First-principles data

According to PBEsol ΔSCF on r²SCAN+rVV10 geometries, a surface Cu atom (bonded to H and 9 Cu; level with the adsorbate-free surface's top heavy atom; one of 2 alike) beside the adsorbed product of the step C5H5* → C5H4* + H* (earlier: Cp is adsorbed alone) on adsorbate-free Cu(111) (at a coverage of 1.14/nm²) (remark: its lab check passed, but had no case like this; the product may have lower forms) has a core-level Cu 2p3/2 binding energy (from the Fermi level, calibrated to one measured line) of 932.74 eV and a core-level Cu 2p3/2 binding-energy shift (relative to the substrate's own line) of -0.08 eV. At the HSE06 ΔSCF on r²SCAN+rVV10 geometries level, a surface Cu atom (bonded to 2 O, and to C and Mo of the adsorbate; 0.8 Å below the adsorbate-free surface's top heavy atom) beside intact adsorbed Mo(CO)6 on bare Cu2O (111) substrate (at a coverage of 0.81/nm²) (remark: its lab check passed, but had no case like this; another termination may be more stable; the surface is metastable, as it has a lower form; partly dissociated, with a bond stretched by over 18%; includes a rearrangement of the slab; its calibration, in a metal, may not carry over; a bond of the surface opens; less sure for a transition metal in a compound) shows a core-level Cu 2p3/2 binding energy (from the vacuum level of the adsorbate-free surface, calibrated to one measured line) of 937.66 eV.